DFT results

- tetragonal beryllium lead antimonide (BePbSb2) [I-42d]: HSEsol calculated bandgap 0.00 eV